According to r²SCAN-D4/SMD//B3LYP-D4, the oxidation of the Si-Si bond in the silicon cluster model Si(SiH₃)₂F-SiH₃ by aqueous H₂O₂/HCl (3 further explicit waters, etchant at 1 mol/L, its parts already together, one-step oxidation) (remark: this method missed its lab check) has a Gibbs energy barrier at 25 °C (largest rise from the reactants or any minimum reached first) of 70.0 kJ/mol and a log10 of the Eyring rate per bond in s⁻¹ (25 °C, 1 mol/L of preassociated etchant) of 0.5.
According to binary-encounter-Bethe (BEB) theory on G0W0 levels//ωB97X-D3(BJ), gaseous GeMe2Cl2 (name: dichlorodimethylgermane) (remark: not checked against measurements) has a total electron-impact ionization cross section at 100 eV of 15.7 Å², a total electron-impact ionization cross section at 200 eV of 12.0 Å², a total electron-impact ionization cross section at 500 eV of 6.84 Å² and a total electron-impact ionization cross section at 1000 eV of 4.09 Å².
According to RPBE//r²SCAN+rVV10, the reaction Hf(NH2)3* + Cl* → Hf vacancy + HfCl(NH2)3(g) at a top Hf atom (originally bonded to 4 O and 3 Cl) on chlorinated monoclinic HfO₂(1̄11) surface at a Cl coverage of 9.2 nm⁻² (1.31 nm² cell) (remark: not checked against measurements; includes the strain of a crowded layer; may include a rearrangement of the surface) has a desorption energy of the etch product of 1.39 eV.
According to PBEsol ΔSCF on HSE06 geometries, an O atom (bonded to 1 Si at 1.59 Å and 1 Hf at 1.98 Å with an angle of 144°; 4.5 Å from the defect's centre; 1.3 Å into the amorphous SiO2 from the interface) at an O vacancy (charge 0; 0.6 Å into the amorphous SiO2 from the interface) in a stack of monoclinic HfO₂(001)/amorphous SiO₂ stack (remark: atoms' shifts narrowly missed their lab check; one small model of the interface) has a core-level O 1s binding-energy shift (relative to the same atom without the defect) of -0.06 eV, an initial-state part of the O 1s shift (relative to the same atom without the defect) of -0.08 eV and a final-state (screening) part of the O 1s shift (relative to the same atom without the defect) of 0.02 eV.
According to DFT-HSE06, a titanium-on-zirconium substitution complexed with a calcium-on-zirconium substitution in m-zirconium(IV) oxide (in its lowest form at each charge) (remark: the pair may not be bound; not checked against measurements) has a relaxation volume (charge -3, Fermi level at the valence band top) of 7.0 Å³ and a relaxation volume (charge -3, Fermi level at the conduction band bottom) of 8.7 Å³.
At the ωB97X-D3(BJ) level, gaseous W(CO)4(py) (name: tetracarbonyl(pyridine)tungsten) shows a Hirshfeld charge on the W atom of 0.14 e, a least positive Hirshfeld charge on one carbonyl ligand of -0.15 e, a most positive Hirshfeld charge on one carbonyl ligand of -0.07 e and a Hirshfeld charge on the pyridine ligand of 0.30 e.
At the rev-vdW-DF2 level, CH₃ on Si-precovered (9.8 nm⁻²), Si-terminated NbSi₂(101̄2) (1.53 nm² cell) shows a net Bader charge on the adsorbate of -0.64 e, a work function change on adsorption of -0.10 eV and a highest harmonic wavenumber of the adsorbate of 3010 cm-1.
According to PBEsol on r²SCAN geometries, a titanium-on-silicon substitution in nickel disilicide (NiSi₂) (Fm3̄m, No. 225) (rich limits set by the pure elements or spontaneous vacancies, ignoring other compounds) (remark: not checked against measurements) has a solution energy (Ni-rich, Ti from bulk Ti) of -1.08 eV and a solution energy (Si-rich, Ti from bulk Ti) of -0.40 eV.
At the RPBE level, a single Mg adatom on the adsorbate-free W-terminated WC(0001) face (unreacted with the surface) (remark: the same calculation in r2SCAN+rVV10 missed its lab check) shows a binding energy against the free atom (positive if bound) of 1.28 eV.
According to rev-vdW-DF2, the band of the O-H stretch of weakly hydrogen-bonded OH bonded to Si (2 modes per cell) at the reacting site before the step O-MoCl4* + BEt3 → O-MoEtCl3* + BEt2Cl (earlier: MoCl5 binds at O-H and loses Cl as HCl) on SiO₂(101) (α-cristobalite, 4.9 single silanols/nm²) (1.6 nm² cell) (remark: such values missed their lab check in r2SCAN+rVV10) has a harmonic wavenumber (intensity-weighted mean) of 3530 cm-1.
According to r²SCAN ΔSCF on r²SCAN+rVV10 geometries, a surface Ge atom (bonded to 3 Ge, and to N of the adsorbate; 0.5 Å below the adsorbate-free surface's top heavy atom; one of 2 alike) beside intact adsorbed Sn(NMe2)4 on bare Ge(100) p(2×2) surface with tilted dimers (coverage 0.78 per nm²) (remark: its lab check passed, but had no case like this; a 3p hole stands in for the 3d one; at best metastable, as a reacted form is lower) has a core-level Ge 3d5/2 binding energy (from the vacuum level of the adsorbate-free surface, calibrated to one measured line) of 34.16 eV, a core-level Ge 3d5/2 binding-energy shift (relative to the substrate's own line) of 0.36 eV, an initial-state part of the Ge 3d5/2 shift (relative to the substrate's own line) of 0.28 eV and a final-state (screening) part of the Ge 3d5/2 shift (relative to the substrate's own line) of 0.08 eV.
According to harmonic transition-state theory on optB88-vdW//rev-vdW-DF2, the dissociation of adsorbed SiH₃N(CH₃)₂ into adsorbed N(CH₃)₂ and SiH₃ on the Si-terminated TaSi₂(101̄2) surface precovered with 11.8 silicon atoms per nm² (1.53 nm² cell) (remark: the same calculation in rev-vdW-DF2 missed its lab check on clean surfaces' barriers) has a log10 of the forward rate constant in s⁻¹ (200 °C) of 6.9, a log10 of the forward rate constant in s⁻¹ (300 °C) of 7.9, a log10 of the forward rate constant in s⁻¹ (400 °C) of 8.5, a log10 of the backward rate constant in s⁻¹ (300 °C, per site at unit coverages) of 0.0 and a log10 of the reaction probability per collision from the gas (300 °C) of -1.0.
At the DFT-PBEsol level, a 6-atom Mn cluster on θ-TaN(0001), with a full layer of NH in the places of the next N (unreacted with the surface) (remark: the same calculation in r2SCAN+rVV10 missed its lab check; a larger cell may hold a lower, longer shape; rests on an intact structure that is metastable against reacting with the surface; its magnetic state differs between methods; an idealized termination) shows an energy of the heaped or upright form less the flat-lying form of -3.77 eV.
According to RPBE//r²SCAN+rVV10, the etch step (*N)SiF3 + HCl(g) + H2O(g) → *NH + H2O(g) + SiClF3(g) (HCl breaking the last Si-N back bond, with H2O as the proton's relay; once the site has reacted with 2 HF; the site also has a dative bond) on β-Si3N4(0001) with 6.0 NH2 and 6.0 NH per nm² (1.50 nm² cell) (remark: r2SCAN+rVV10 missed its lab check on barriers; a higher saddle may lie on the way; other bonds change too; the by-product is still bonded; the reference surface relaxed to a lower form; the saddle covers only a later part of the step; the saddle covers only part of the step) has a reverse barrier (from the adsorbed products) of 1.22 eV.
According to binary-encounter-Bethe (BEB) theory on G0W0 levels//ωB97X-D3(BJ), gaseous CuCp(CNMe) (name: (cyclopentadienyl)(methyl isocyanide)copper) (remark: not checked against measurements) has a total electron-impact ionization cross section at 50 eV of 21.4 Å², a total electron-impact ionization cross section at 70 eV of 23.0 Å², a total electron-impact ionization cross section at 100 eV of 22.9 Å², a total electron-impact ionization cross section at 200 eV of 19.1 Å², a total electron-impact ionization cross section at 500 eV of 11.9 Å² and a total electron-impact ionization cross section at 1000 eV of 7.47 Å².
At the rev-vdW-DF2 with HSE06 band edges level, Co on Zn's site in MgZn7Se8 (F-43m) (an ordered alloy, on the 4b site with 4 Se neighbours at a mean 2.47 Å, with the pure elements as reservoirs) (remark: not checked against measurements) shows a formation energy with Fermi level in mid gap of 1.67 eV and a most stable charge with Fermi level in mid gap of 0.00 e.